Calculated properties

H interstitial in 1:1:1 (In:Ga:Mg) amorphous In-Ga-Mg oxide, E$_{F}$ = E$_{CBM}$, μ = ½E(H$_{2}$)
functional: HISS
remark: a learned potential made the glass; the activation energy is too high, to judge by measurements on In-Ga-Zn oxides
sample-to-sample standard deviation of the sum of the lowest formation energy and the long-range migration barrier, charge state +1: 0.12 eV